DFT results

the reaction CHCCCHCO* → CHCCCHC* + O* on Ir(100) by RPBE//rev-vdW-DF2 => activation barrier relative to the adsorbed reactant 1.21 eV
bare monoclinic ZrO2(-111), Cl atom (bonded to Ta; Cl-Ta 2.31 Å; one of 2 alike) of intact adsorbed TaCl5, coverage 0.75 per nm² by PBEsol ΔSCF on r2SCAN+rVV10 geometries (remark: its lab check passed, but had no case like this) => Cl 2p3/2 BE (vs. E_vac of the adsorbate-free surface, one-point calibration to experiment) 204.05 eV
MFM capacitor at V = 0 (film: Pca21 HfO2 (001), both electrodes: Mo (110)), 8 cation monolayers, bcc Mo strained onto the film, atomically abrupt single-domain film, P referred to the centrosymmetric cubic fluorite structure, at the upper interface 1/2 O removed and 1/2 N added per outermost cation, P pointing to the upper interface by r2SCAN+rVV10 (remark: not checked against measurements; includes any change in the interface's reconstruction) => energy change from the stoichiometric interface (relative to O2 and N2 at 0 K, uncorrected) 2.21 eV per O replaced
reactant complex of the gas-phase protolysis Cu(P(CH3)3)(acac) + CH3OH → Cu(P(CH3)3)(CH3O) + Hacac, singlet; Hacac: acetylacetone (enol), acac: acetylacetonate by ωB97X-D3(BJ) => entropy relative to the separated reactants at 298 K and 1 bar -153.0 J/(mol K), Hirshfeld group charge Q of the atoms originating from the first reactant 0.06 e
amorphous In-Zn oxide (In:Zn = 1:5), Zn atom (bonded to 4 O; 3.08 Å from the defect) at interstitial H (charge +1; as a hydroxyl; nearest metals Zn at 2.2 Å, Zn at 2.4 Å, Zn at 2.5 Å, Zn at 2.6 Å and Zn at 3.0 Å) by r²SCAN (remark: not checked against measurements; a learned potential made the glass; includes a lasting rearrangement of the glass; without the cell's charged background, about 0.2 eV higher per unit of positive charge; with the core hole its sign may differ) => Zn 1s XPS binding energy shift (initial-state approximation) referenced to the mean of all Zn sites in the defect-free film 0.10 eV, ΔE_B(Zn 1s, initial state) with respect to the same site in the defect-free cell -0.05 eV
low-cristobalite SiO2(101) (single-silanol coverage: 4.9 nm⁻²), band of the wag of CH2 bonded to two C (mixed with the wag of CH2 bonded to C and N; bend of OH bonded to Si; the higher in wavenumber of 2 such; one mode per cell) at the reacting site after the step O-H* + SiMe3(NC4H8) → O-SiMe2(NC4H8)* + CH4, supercell cross-section 1.6 nm² by rev-vdW-DF2 (remark: not checked against measurements; the product may have lower forms) => absolute IR intensity A per cell (E-field perpendicular to the surface) 0.5 km/mol
Ru(C2H5)Cp(CO)2 adsorbed on Ru(10-15) precovered with 1.8 (Cp) per nm², cell cross-section 1.69 nm^2 by RPBE//rev-vdW-DF2 (remark: the same calculation in rev-vdW-DF2 missed its lab check on clean surfaces) => adsorption energy E_ads (negative = bound) -0.55 eV
zinc(II) sulfide (ZnS) (space group F-43m), [100] tensile deformation with full transverse and shear relaxation by r²SCAN => Cauchy stress at 15% tensile strain 11.4 GPa, Cauchy stress at 17.5% tensile strain 13.6 GPa, Cauchy stress at 20% tensile strain 15.8 GPa, Cauchy stress at 22.5% tensile strain 18.0 GPa, Cauchy stress at 25% tensile strain 20.1 GPa, Cauchy stress at 27.5% tensile strain 22.1 GPa
m-hafnium dioxide, C-Sc pair (C_O–Sc_Hf), charge +1, spin 1, on the O site with 3 Hf at a mean 2.08 Å, about C1 symmetry, nucleus: Hf with 6 O at 2.04 to 2.27 Å and 1 C at 2.46 Å, 2.46 Å from the atom with the most spin by HSE06 (remark: the ground state is unsure) => atomic spin population (Voronoi partitioning) 0.092 electrons, atomic s spin population ρ_s (PAW sphere) 0.003 electrons, p-orbital spin population in the atom's PAW sphere 0.005 electrons, integrated d spin density inside the atomic PAW sphere 0.069 electrons
amorphous InGaZnO_x (In/Ga/Zn molar ratio 1/1/2), Ga atom (bonded to 4 O at 1.82 to 1.87 Å), sample 7, generated by quenching, no defect introduced by HSE06 on r2SCAN geometries (remark: such values missed their lab check; a learned potential made the glass) => C_Q(⁷¹Ga) -7.3 MHz
Si3Ge:In (P-4m2, [In] = 3.8×10²⁰ cm⁻³, 3.12% of Ge sites), ordered alloy, neutral dopants in a periodic supercell, undoped r2SCAN lattice parameters, without SOC by HSE06 on r2SCAN geometries (remark: this method missed its lab check) => optical (conductivity) effective mass of holes 0.353 m_e, Drude plasma frequency 1.21 eV
Cl-terminated Si(100)-(2×1) (one Cl per dimer atom), recoil ejection of SiCl from the surface, kick 50° from the outward normal at a random open azimuth to the group SiCl as a whole, which has 3 Si-Si bonds to the surface and whose Si lies 1.94 Å below the highest atom, 1.18 nm² cell at 0 K, one trajectory after a recoil of 8.587 eV, the departing fragment being the kicked atoms with any ligands that hung on them, less any that have broken away by r2SCAN molecular dynamics (remark: may be off, as the trajectory didn't conserve energy well) => rise of the departing fragment at a time of 589.18 fs 3.51 Å
polar orthorhombic (Pca21) HfO2 with Sr on 6.25% of the cation sites and compensating vacancies on 3.12% of the O sites, (111) film at -2% biaxial strain, one quasi-random Hf30Sr2O62 cell, lowest unconstrained path found for polarization reversal in 32 formula units by r2SCAN+rVV10 (remark: not checked against measurements; the path passes a structure below both polar states) => polarisation switching barrier 23.7 meV per formula unit
Al–N oxidation by H2O2(aq) in AlN modeled as the AlCl2(H2O)-NH2 cluster, 3 additional explicit water molecules, 1 M etchant, stepwise oxidation by ωB97M-V/SMD//B3LYP-D4 (remark: this method missed its lab check; includes the metal's uptake of water; the metal may hold too few waters) => E_elec(RC) rel. to isolated reactants -73.3 kJ mol⁻¹, electronic energy of TS1 (Al–O bond formation and H transfer) relative to the separated reactants -6.0 kJ mol⁻¹, electronic energy ΔE of the intact-bond intermediate with a new non-aqua ligand on the metal, measured from the isolated reactants -67.3 kJ mol⁻¹, E_elec(PC) rel. to isolated reactants -156.4 kJ mol⁻¹
amorphous InGaZnO_x (In/Ga/Zn molar ratio 3/2/1), O atom (neighbours Ga at 1.81 Å (which has 4 O), Zn at 2.00 Å (4 O), In at 2.08 Å (5 O); 2.46 Å from the defect) at an O vacancy (charge +2; the missing O was bonded to 1 In, 1 Ga and 1 Zn; nearest metals In at 2.2 Å, Ga at 2.5 Å, Zn at 2.7 Å, Zn at 2.7 Å and In at 3.5 Å) by r2SCAN ΔSCF (remark: not checked against measurements; a learned potential made the glass; without the cell's charged background, about 0.2 eV higher per unit of positive charge) => oxygen 1s core-level binding energy minus its mean value in the film without defects 0.42 eV
zirconium disilicide (ZrSi2) (space group Cmcm), C49, cell axes c < a < b, shear loading in the (010)[001] system with the other stress components held at zero by r²SCAN => change in volume when sheared to 1.4% strain 0.0 %, change in volume when sheared to 3.5% strain 0.2 %, change in volume when sheared to 7% strain 0.6 %, change in volume when sheared to 10.5% strain 1.3 %, change in volume when sheared to 14% strain 2.2 %, change in volume when sheared to 15.8% strain 2.7 %
dimolybdenum nitride (Mo2N) (space group I4_1/amd), Re interstitial defect (Re_i) by PBEsol on r2SCAN geometries (remark: not checked against measurements; the host's order may not be its lowest; the perfect host can distort, which makes this less sure; a lower, disordered structure isn't counted) => solution energy of Re relative to bulk Re 7.07 eV
CaTiO3-based perovskite alloy with 4 Na on the Ca sublattice and 4 Nb on the Ti sublattice per 8 formula units, single SQS cell clamped at its stress-free shape and volume, P1 space group, pseudocubic setting with a ≤ b ≤ c, one domain, T = 0 K by PBEsol (remark: the same calculation in r2SCAN+rVV10 missed its lab check; the perovskite cell's tilts and polarity may come from its cation order; the cell is polar, so this may be a frozen ferroelectric's response; r2SCAN+rVV10 overestimates undoped CaTiO3's permittivity) => orientationally averaged static dielectric constant 135, static relative permittivity along the a axis 189, total (electronic + ionic) dielectric constant along b 125, static permittivity ε_c 93.3
Cl-passivated Ge(111), reaction BH3(g) + Cl* → BH2* + HCl(g) (exchange with a surface group; the two bonds swap partners) at a surface Ge atom, periodic surface cell, 1.25 nm² by transition-state theory on r2SCAN+rVV10 (remark: not checked against measurements) => log10 of the number of barrier crossings per second per free site from the gas at 1 Torr, 300 °C -12.6, log10 of the number of barrier crossings per second per free site from the gas at 1 Torr, 400 °C -10.4, log10 of the number of barrier crossings per second per free site from the gas at 1 Torr, 500 °C -8.8
substitutional Cl at the O site in amorphous Ga2O3, site: O, original coordination: 4 Ga (1.86, 1.94, 2.05, 2.08 Å) by HISS (remark: a learned potential made the glass; not checked against measurements; one site in one model; includes a lasting rearrangement of the glass; a lower form of another sort isn't counted) => Fermi level, counted upwards from the conduction band minimum, at which the ion takes two electrons and parts into a neutral O vacancy and a distant ion (charge +1) -0.82 eV
gas-phase ligand-exchange reaction Hf(CH3)2F2 + Al(CH3)3 → Hf(CH3)3F + Al(CH3)2F by collision-limit rate theory on ωB97M-V//ωB97X-D3(BJ) (remark: not checked against measurements; no saddle was found, and the real rate may be far lower) => upper bound on log10(k_∞/cm³ molecule⁻¹ s⁻¹) at 100 °C -13.3, upper bound on log10(k_∞/cm³ molecule⁻¹ s⁻¹) at 200 °C -12.2, upper bound on log10(k_∞/cm³ molecule⁻¹ s⁻¹) at 300 °C -11.5, upper bound on log10(k_∞/cm³ molecule⁻¹ s⁻¹) at 400 °C -11.1
pristine (110) face of RuAl, ordered monolayer of the thiol C6H5F9S (R-SH → RS* + ½ H2, R = 1H,1H,2H,2H-perfluorohexyl), packing density 2.28 molecules/nm², 2 per supercell by rev-vdW-DF2 (remark: r2SCAN+rVV10's magnetism here may be an artefact) => N_gauche in the tails 0 per cell, mean molecule–substrate bond count 2 per molecule, average length of the bonds between the molecule's sulfur and surface ruthenium 2.33 Å
a single Al adatom on bare TaC(100) by rev-vdW-DF2 (remark: the same calculation in r2SCAN+rVV10 missed its lab check on barriers) => hopping diffusion barrier E_hop along the lowest-barrier direction 0.378 eV
cleavage reaction N2H4(a) → 2 NH2(a) on the PF3-covered Mo(110) facet (3.6 PF3 per square nanometre), cell cross-section 1.12 nm^2 by RPBE//rev-vdW-DF2 (remark: not checked against measurements) => ΔE_rxn (species adsorbed separately) -2.58 eV